Computed values

[r2SCAN ΔSCF on r2SCAN+rVV10 geometries] CoSi2(111) (bare, Si-Co-Si termination), Cl atom (bonded to Si of the surface) of reacted TaCl5 (split into Cl3Ta (on Co and Si), Cl (on Si) and Cl (on Co and Si)), at a coverage of 0.91/nm² (remark: its lab check passed, but had no case like this; other products may be lower): Cl 2p3/2 binding energy (referenced to the Fermi level, calibrated to one measured line) = 198.36 eV
[r2SCAN ΔSCF on r2SCAN+rVV10 geometries] fluorinated monoclinic HfO2(001), with 7.6 bridging F per nm², Cl atom (bonded to Mo) of intact adsorbed MoO2Cl2, coverage 0.95 per nm² (remark: its lab check passed, but had no case like this; one of several forms of this termination; the surface is metastable, as it has a lower form; partly dissociated, with a bond stretched by over 18%): BE(Cl 2p3/2) relative to E_vac of the surface prior to adsorption (single-line experimental calibration) = 204.96 eV
[r2SCAN ΔSCF on r2SCAN+rVV10 geometries] amorphous InGaZnO4 with 6.9 OH per nm², Cl atom (in Cl3HOTa; bonded to Ta; accepting an H bond from O; one of 2 alike) of the adsorbed product of the step O-TaCl4* + H2O → O-TaCl3(OH)* + HCl (earlier: TaCl5 binds at O-H and loses Cl as HCl), coverage 0.86 per nm² (remark: its lab check passed, but had no case like this; one small patch, and a learned potential made the glass; the surface is metastable, as it has a lower form; the product may have lower forms): BE(Cl 2p3/2) relative to E_vac of the surface prior to adsorption (single-line experimental calibration) = 203.56 eV
[HSE06 ΔSCF on r2SCAN+rVV10 geometries] amorphous Si3N4 with 4.3 NH2 and 4.3 NH per nm², Cl atom (bonded to Si; accepting an H bond from N; one of 2 alike) of intact adsorbed SiCl4, coverage 0.86 per nm² (remark: its lab check passed, but had no case like this; one small patch, and a learned potential made the glass; the surface is metastable, as it has a lower form; a bond of the surface opens): BE(Cl 2p3/2) relative to E_vac of the surface prior to adsorption (single-line experimental calibration) = 203.27 eV
[RPBE ΔSCF on r2SCAN+rVV10 geometries] W(110) (clean surface), Cl atom (in Cl3Hf; bonded to Hf, and to W of the surface; one of 2 alike) of the adsorbed product of the step HfCl4 → HfCl3* + Cl*, at a coverage of 0.88/nm² (remark: its lab check passed, but had no case like this; the product may have lower forms): Cl 2p3/2 binding energy (referenced to the Fermi level, calibrated to one measured line) = 199.19 eV
[RPBE ΔSCF on r2SCAN+rVV10 geometries] Ru(0001) (clean surface), Cl atom (bonded to 3 Ru of the surface) of the adsorbed product of the step HfCl4 → HfCl3* + Cl*, at a coverage of 0.99/nm² (remark: its lab check passed, but had no case like this; the product may have lower forms): Cl 2p3/2 binding energy (referenced to the Fermi level, calibrated to one measured line) = 198.92 eV
[PBEsol ΔSCF on r2SCAN+rVV10 geometries] Cu(111) (clean surface), Cl atom (in ClSi; bonded to Si) of reacted SiCl2 (split into ClSi (on Cu) and Cl (on Cu)), at a coverage of 1.14/nm² (remark: its lab check passed, but had no case like this; other products may be lower): Cl 2p3/2 binding energy (referenced to the Fermi level, calibrated to one measured line) = 199.15 eV
[r2SCAN ΔSCF on r2SCAN+rVV10 geometries] Ir(111) (clean surface), Cl atom (in Cl2Ga; bonded to Ga) of reacted GaCl3 (split into Cl2Ga (on Ir) and Cl (on Ir)), at a coverage of 0.98/nm² (remark: its lab check passed, but had no case like this; other products may be lower): Cl 2p3/2 binding energy (referenced to the Fermi level, calibrated to one measured line) = 198.02 eV
[HSE06 ΔSCF on r2SCAN+rVV10 geometries] monoclinic ZrO2(-111) hydroxylated to 4.5 bridged OH groups/nm², Cl atom (bonded to Hf, and to Zr of the surface; one of 2 alike) of intact adsorbed HfCl4, at a coverage of 0.75/nm² (remark: its lab check passed, but had no case like this; a bond of the surface opens): BE(Cl 2p3/2) relative to E_vac of the surface prior to adsorption (single-line experimental calibration) = 203.56 eV
[r2SCAN ΔSCF on r2SCAN+rVV10 geometries] bare Mo(110), Cl atom (bonded to Si, and to Mo of the surface) of intact adsorbed SiH2Cl2, coverage 0.89 per nm² (remark: its lab check passed, but had no case like this; at best metastable, as a reacted form is lower): Cl 2p3/2 binding energy (referenced to the Fermi level, calibrated to one measured line) = 198.88 eV
[HSE06 ΔSCF on r2SCAN+rVV10 geometries] bare α-Al2O3(0001), Cl atom (bonded to Ta; Cl-Ta 2.44 Å) of intact adsorbed TaCl5, coverage 0.73 per nm² (remark: its lab check passed, but had no case like this): BE(Cl 2p3/2) relative to E_vac of the surface prior to adsorption (single-line experimental calibration) = 202.87 eV
[r2SCAN ΔSCF on r2SCAN+rVV10 geometries] silanol-terminated α-quartz SiO2(0001) slab (geminal SiOH: 9.7 nm⁻²), Cl atom (bonded to Al; accepting an H bond from O) of intact adsorbed AlMe2Cl, at a coverage of 0.70/nm² (remark: its lab check passed, but had no case like this): BE(Cl 2p3/2) relative to E_vac of the surface prior to adsorption (single-line experimental calibration) = 204.26 eV
[r2SCAN ΔSCF on r2SCAN+rVV10 geometries] clean C54-TiSi2(001), Cl atom (bonded to Ti of the surface) of reacted SiHCl3 (split into Cl2HSi (on Si and Ti) and Cl (on Ti)), at a coverage of 0.64/nm² (remark: its lab check passed, but had no case like this; the thin slab distorts; the surface is metastable, as it has a lower form; other products may be lower): Cl 2p3/2 binding energy (referenced to the Fermi level, calibrated to one measured line) = 198.14 eV
[r2SCAN ΔSCF on r2SCAN+rVV10 geometries] clean (110) surface of NiAl, Cl atom (bonded to Al and 2 Ni of the surface) of reacted SiCl4 (split into Cl3Si (on Al and Ni) and Cl (on Al and Ni)), at a coverage of 1.08/nm² (remark: its lab check passed, but had no case like this; other products may be lower): Cl 2p3/2 binding energy (referenced to the Fermi level, calibrated to one measured line) = 198.88 eV
[PBEsol ΔSCF on r2SCAN+rVV10 geometries] clean (110) surface of RuAl, Cl atom (in ClSi; bonded to Si) of reacted Si2Cl6 (split into Cl3Si2 (on Ru) and 3 × Cl (on Al and Ru)), at a coverage of 1.00/nm² (remark: its lab check passed, but had no case like this; other products may be lower): Cl 2p3/2 binding energy (referenced to the Fermi level, calibrated to one measured line) = 199.42 eV
[r2SCAN ΔSCF on r2SCAN+rVV10 geometries] clean (010) face of orthorhombic NiSi (Pnma, shortest axis b), Cl atom (bonded to Si of the surface) of reacted SiHCl3 (split into Cl2HSi (on Ni and Si) and Cl (on Si)), at a coverage of 0.89/nm² (remark: its lab check passed, but had no case like this; the thin slab distorts; the surface is metastable, as it has a lower form; other products may be lower): Cl 2p3/2 binding energy (referenced to the Fermi level, calibrated to one measured line) = 198.73 eV
[r2SCAN ΔSCF on r2SCAN+rVV10 geometries] TiN(111) with a mixed O/OH termination (O:OH = 2:1) filling all sites of the next N layer, Cl atom (bonded to Zr; accepting an H bond from O; one of 4 alike) of intact adsorbed ZrCl4, at a coverage of 1.08/nm² (remark: its lab check passed, but had no case like this; an idealized termination): Cl 2p3/2 binding energy (referenced to the Fermi level, calibrated to one measured line) = 198.54 eV
[PBEsol ΔSCF on r2SCAN+rVV10 geometries] bare Al(111), Cl atom (bonded to Ti; one of 2 alike) of intact adsorbed TiCl4, coverage 0.91 per nm² (remark: its lab check passed, but had no case like this): Cl 2p3/2 binding energy (referenced to the Fermi level, calibrated to one measured line) = 198.10 eV
[HSE06 ΔSCF on r2SCAN+rVV10 geometries] hydroxylated β-Ga2O3(010), with 5.8 terminal OH and 5.8 bridging OH per nm², Cl atom (in ClMoO2; bonded to Mo) of the adsorbed product of the step O-H* + MoO2Cl2 → O-MoO2Cl* + HCl, coverage 0.73 per nm² (remark: its lab check passed, but had no case like this; the product may have lower forms): BE(Cl 2p3/2) relative to E_vac of the surface prior to adsorption (single-line experimental calibration) = 204.26 eV
[HSE06 ΔSCF on r2SCAN+rVV10 geometries] bare anatase TiO2(101), Cl atom (in Cl3Hf; bonded to Hf, and to Ti of the surface; one of 2 alike) of the adsorbed product of the step HfCl4 → HfCl3* + Cl*, coverage 0.86 per nm² (remark: its lab check passed, but had no case like this; the product may have lower forms): BE(Cl 2p3/2) relative to E_vac of the surface prior to adsorption (single-line experimental calibration) = 203.81 eV
[RPBE ΔSCF on r2SCAN+rVV10 geometries] gaseous tantalum pentachloride (TaCl5), Cl atom (bonded to Ta; Cl-Ta 2.32 Å; one of 2 alike), in the isolated-molecule limit (remark: its lab check passed, but lacked some of these elements): Cl 2p3/2 BE (vs. E_vac, one-point calibration to experiment) = 205.45 eV, Cl 2p3/2 binding energy minus that of Cl bonded to H in gaseous HCl = -1.94 eV
[PBEsol ΔSCF on r2SCAN+rVV10 geometries] AlN(10-10), with one F on each top Al and one H on each top N, Cl atom (bonded to Hf; one of 4 alike) of intact adsorbed HfCl4, at a coverage of 1.08/nm² (remark: its lab check passed, but had no case like this): BE(Cl 2p3/2) relative to E_vac of the surface prior to adsorption (single-line experimental calibration) = 204.44 eV
[r2SCAN ΔSCF on r2SCAN+rVV10 geometries] GaAs(110), with one OH on each top Ga and one H on each top As, Cl atom (in Cl3Hf; bonded to Hf; Cl-Hf 2.43 Å; one of 2 alike) of the adsorbed product of the step O-H* + HfCl4 → O-HfCl3* + HCl, coverage 0.74 per nm² (remark: its lab check passed, but had no case like this; the surface is metastable, as it has a lower form; the product may have lower forms): BE(Cl 2p3/2) relative to E_vac of the surface prior to adsorption (single-line experimental calibration) = 203.26 eV
[HSE06 ΔSCF on r2SCAN+rVV10 geometries] clean (100) surface of MgO, Cl atom (bonded to Mo) of intact adsorbed MoO2Cl2, at a coverage of 0.71/nm² (remark: its lab check passed, but had no case like this; a bond of the surface opens; less sure, as electrons probably drifted into a level that the hole pulls down): BE(Cl 2p3/2) relative to E_vac of the surface prior to adsorption (single-line experimental calibration) = 203.27 eV